Computed values

Q: What does r2SCAN+rVV10 give for SnGeS3 (P2_1/c, no. 14)?
A: The out-of-plane distance between a layer's outermost nuclei is 7.29 Å, the basal spacing of the crystal is 7.06 Å and the nearest atom-pair distance across the interlayer gap is 3.56 Å.